First-principles data

* AlIr₄Mg₃ (space group P4/mmm, #123): DFT (r2SCAN) unscreened Drude plasma energy 7.26 eV, smallest principal value of unscreened ħω_p 5.78 eV, energy of the lowest-lying plasmon 19.43 eV, localized surface plasmon resonance quality factor −ε_1/ε_2 at 633 nm 0.41, solar absorptance at zero transmittance 31 %, luminous transmittance of a 10 nm thick film 37 %
* AgNi2S3 (space group P-3m1): DFT (r2SCAN) computed band gap E_g 0.0 eV
* Li3Ru2O6 (space group C2/m): DFT (r2SCAN) energy above hull (E_hull) 60 meV atom⁻¹, energy of cohesion 4.71 eV atom⁻¹, mass per unit volume 5.04 g/cm³
* GaRuCa₂N (space group P4/mmm, #123): DFT (r2SCAN) average QTAIM charge of Ca 1.35 e, average QTAIM charge of Ru -0.27 e, average QTAIM charge of Ga -0.99 e, average QTAIM charge of N -1.45 e
* Ba₉Ge₄O (space group I4/m, #87): DFT (r2SCAN) bulk modulus K 27 GPa
* triclinic iron orthovanadate: r²SCAN+U effective mass of electrons 23.00 m0
* GdInCl6 (space group C2): r²SCAN+rVV10 in-plane m_e* 48 m0, density-of-states mass of conduction electrons 9.5 m0, N_c at 300 K 7.3e+20 cm^-3, energy offset of the next same-spin conduction band 0.00 eV, energy separation to the opposite-spin conduction band minimum 0.04 eV, hole eff. mass 2.7 m0
* Tc₂Ac₃O₁₀ (space group C2/m, #12): r²SCAN shifted to the HSE06 gap long-wavelength index of refraction 2.77, optical dielectric constant 7.65, RI at 589 nm 2.59, optical anisotropy Δn in the long-wavelength limit 0.721, birefringence at 589 nm 0.281, direct absorption edge (α = 1 μm⁻¹) 1.06 eV
* Ni₄RbAs₃ (space group P4/mmm, #123): DFT (r2SCAN) N(E_F) 0.61 per eV per atom
* In₈Hg (space group I4/mmm, #139): DFT (r2SCAN) absorption cross section per unit volume of a small sphere in water from 400 to 700 nm 4.3 μm²/μm³, absorption cross section per unit volume of a small sphere in water from 700 to 1350 nm 1.2 μm²/μm³
* Tl3LaNp2Se6 (space group C2/m): r²SCAN+rVV10 shortest Np–Se distance 2.94 angstrom, shortest La–Se distance 3.00 angstrom, shortest Tl–Se distance 3.29 angstrom
* Cu₄PdU (space group F4̄3m, #216): DFT (r2SCAN) Cu NQCC (absolute value) 23.8 MHz, Cu NQR frequency ν_NQR (highest line) 11.9 MHz
* NiRh2 (space group P4/nmm): DFT (r2SCAN) Ni 3d orbital occupancy per atom 8.7, E_F-referenced center of mass of the occupied Ni 3d partial DOS -2.28 eV, Rh 4d orbital occupancy per atom 8.2, E_F-referenced center of mass of the occupied Rh 4d partial DOS -3.13 eV
* RbAsSe₂ (space group C2/c, #15): r²SCAN+rVV10 barycentre of the filled part of the Se 4p band referenced to the valence band edge E_v -1.86 eV
* CeLaGeSi (space group Amm2, #38): DFT (r2SCAN) main component V_zz of the EFG tensor at Ge -10.9 ×10²¹ V/m², germanium electric field gradient (EFG) asymmetry parameter 0.45, Ge NQCC (absolute value) 51.6 MHz, Ge NQR frequency ν_NQR (highest line) 8.46 MHz, main component V_zz of the EFG tensor at Si -3.64 ×10²¹ V/m², silicon electric field gradient (EFG) asymmetry parameter 0.72
* AlPd₆Y (space group P4/mmm, #123): DFT (r2SCAN) interband ε_2 at 3 eV 15, interband ε_2 at 5 eV 7.1